Simulation summary

hcp Al in P63/mmc, (10-10) surface, 12.3 Å film
functional: MACE-MPA-0 (machine-learned potential)
surface energy: 0.77 J m⁻²
lab value: Al (Fm-3m): mean surface energy = 0.98 J/m² (crystal-vapor)